According to GGA-PBEsol, BaMn2PSb (space group I4mm) (spins ferromagnetic) has a total magnetic moment per atom of 0.68 μ_B/atom.
According to HSE03, MnWN2 (space group P63/mmc) has a total magnetic moment per atom of 1.23 μ_B/atom.
At the GGA-PBEsol level, CuMnGaS3 (space group P1) (spins 90° spiral) shows a total magnetic moment per atom of 0.00 μ_B/atom.
At the HSE level, Ni3Cu (space group Pmm2) shows a total magnetic moment per atom of 0.54 μ_B/atom.
According to HSE12s, Rb2CuNiCl6 (space group P-3m1) (+2% biaxial strain in the (0001) plane) has a total magnetic moment per atom of 0.30 μ_B/atom.
According to DFT-LDA, Co2NiPd (space group P4/nmm) has a total magnetic moment per atom of 1.07 μ_B/atom.
According to optPBE-vdW, Ru2Co4Ni (space group R3m) has a total magnetic moment per atom of 0.82 μ_B/atom.
According to DFT-LDA, NpAsTe (space group P4/nmm) (+2% uniaxial strain along [001]) has a total magnetic moment per atom of 1.19 μ_B/atom.